Q: What does r²SCAN + transition-state theory give for H interstitial in an amorphous In-Ga mixed oxide (In:Ga = 1:5 by moles of metal) (N = 180 atoms, sample 1) (remark: a learned potential made the glass; not checked against measurements)?
A: The ratio of the proton's diffusivity to the deuteron's (at 100 °C) is 2.8, the ratio of the proton's diffusivity to the deuteron's (at 200 °C) is 2.2, the ratio of the proton's diffusivity to the deuteron's (at 300 °C) is 1.8 and the ratio of the proton's diffusivity to the deuteron's (at 400 °C) is 1.7.

Task: estimate the r²SCAN + transition-state theory result for interstitial H in amorphous In-Hf-Zn oxide (In:Hf:Zn = 3:1:2) (145-atom sample no. 6) (remark: a learned potential made the glass; not checked against measurements).
Answer: ratio of the proton's diffusivity to the deuteron's (at 100 °C) 2.0, ratio of the proton's diffusivity to the deuteron's (at 200 °C) 1.7, ratio of the proton's diffusivity to the deuteron's (at 300 °C) 1.6 and ratio of the proton's diffusivity to the deuteron's (at 400 °C) 1.5